Computed values

At the r²SCAN+rVV10 level, AuBaSb (space group I41md, No. 109) shows a colour CIELAB (L*) of 74, a colour CIELAB (a*) of 3, a colour CIELAB (b*) of 12 and a colour CIELAB (C*) of 12.
According to DFT-r2SCAN, RuLaSiN (space group P4/nmm, No. 129) has a colour CIELAB (L*) of 66, a colour CIELAB (a*) of -7, a colour CIELAB (b*) of 0.00 and a colour CIELAB (C*) of 7.
According to DFT-r2SCAN, La4Au2O (space group Cmce) has a colour CIELAB (L*) of 80, a colour CIELAB (a*) of -2, a colour CIELAB (b*) of 9 and a colour CIELAB (C*) of 9.
According to DFT-r2SCAN, V4TaTi (space group F-43m, No. 216) has a colour CIELAB (L*) of 85, a colour CIELAB (a*) of -4, a colour CIELAB (b*) of 4 and a colour CIELAB (C*) of 6.
According to DFT-r2SCAN, GaRuNb (space group P-62m, No. 189) has a colour CIELAB (L*) of 82, a colour CIELAB (a*) of -1, a colour CIELAB (b*) of 3 and a colour CIELAB (C*) of 3.
According to DFT-r2SCAN, RhNi9Fe2 (space group P4/mmm, No. 123) has a colour CIELAB (L*) of 86, a colour CIELAB (a*) of 1, a colour CIELAB (b*) of -1 and a colour CIELAB (C*) of 1.
According to DFT-r2SCAN, AuAg5Ca6 (space group Cmmm, No. 65) has a colour CIELAB (L*) of 84, a colour CIELAB (a*) of -2, a colour CIELAB (b*) of 11 and a colour CIELAB (C*) of 11.
At the DFT-r2SCAN level, D019 GaFe3 (space group P63/mmc, No. 194) shows a colour CIELAB (L*) of 81, a colour CIELAB (a*) of -1, a colour CIELAB (b*) of 3 and a colour CIELAB (C*) of 3.
At the DFT-r2SCAN level, Ga2Rh4FeCr (space group P4/mmm, No. 123) shows a colour CIELAB (L*) of 78, a colour CIELAB (a*) of 0.00, a colour CIELAB (b*) of 1 and a colour CIELAB (C*) of 1.
At the DFT-r2SCAN level, Ca2CuAs2 (space group C2/m) shows a colour CIELAB (L*) of 70, a colour CIELAB (a*) of -1, a colour CIELAB (b*) of -2 and a colour CIELAB (C*) of 2.
At the r²SCAN+rVV10 level, SrScAs (space group P4/nmm) shows a colour CIELAB (L*) of 57, a colour CIELAB (a*) of -6, a colour CIELAB (b*) of -7 and a colour CIELAB (C*) of 9.
According to DFT-r2SCAN, HfCrN2 (space group I41/amd, No. 141) has a colour CIELAB (L*) of 66, a colour CIELAB (a*) of 21, a colour CIELAB (b*) of 24 and a colour CIELAB (C*) of 32.
According to r²SCAN+rVV10, AgSb6Te10 (space group R-3m, No. 166) has a colour CIELAB (L*) of 85, a colour CIELAB (a*) of 1, a colour CIELAB (b*) of -4 and a colour CIELAB (C*) of 4.
At the DFT-r2SCAN level, SnIn (space group P4/mmm, No. 123) shows a colour CIELAB (L*) of 95, a colour CIELAB (a*) of -1, a colour CIELAB (b*) of 0.00 and a colour CIELAB (C*) of 1.
According to DFT-r2SCAN, Nb3MgCa4N8 (space group R-3m, No. 166) has a colour CIELAB (L*) of 60, a colour CIELAB (a*) of 0.00, a colour CIELAB (b*) of -8 and a colour CIELAB (C*) of 8.
At the DFT-r2SCAN level, CuIrHf4 (space group Cmmm, No. 65) shows a colour CIELAB (L*) of 79, a colour CIELAB (a*) of -1, a colour CIELAB (b*) of 0.00 and a colour CIELAB (C*) of 1.